Simulation summary

## FeNbTe [F-43m]
r2SCAN+rVV10 results
modulus of rigidity (G): 54 GPa
Young's modulus E: 145 GPa

## PtFeSi2 [#11]
DFT-r2SCAN results
modulus of rigidity (G): 103 GPa
Young's modulus E: 261 GPa

## BiBa3As [#62]
r2SCAN+rVV10 results
modulus of rigidity (G): 11 GPa
Young's modulus E: 30 GPa

## copper manganite [#14]
r2SCAN+U results
modulus of rigidity (G): 64 GPa
Young's modulus E: 167 GPa

## Ti4ZnN2 [Cmcm]
DFT-r2SCAN results
modulus of rigidity (G): 124 GPa
Young's modulus E: 307 GPa

## antifluorite dirhodium phosphide
DFT-PBEsol results
modulus of rigidity (G): 97 GPa
Young's modulus E: 258 GPa

## Mn4SiO10 [#136]
r2SCAN+U results
modulus of rigidity (G): 141 GPa
Young's modulus E: 358 GPa

## Mo3TiB8 [#187]
DFT-r2SCAN results
modulus of rigidity (G): 243 GPa
Young's modulus E: 571 GPa

## OsSnNa2O6 [#146]
DFT-r2SCAN results
modulus of rigidity (G): 35 GPa
Young's modulus E: 92 GPa

## Ga4Co2Mn [#166]
DFT-r2SCAN results
modulus of rigidity (G): 69 GPa
Young's modulus E: 179 GPa

## Sn5Ti6 [#194]
DFT-r2SCAN results
modulus of rigidity (G): 63 GPa
Young's modulus E: 158 GPa

## Li5MgSbTe2 [P-3m1]
r2SCAN+rVV10 results
modulus of rigidity (G): 22 GPa
Young's modulus E: 54 GPa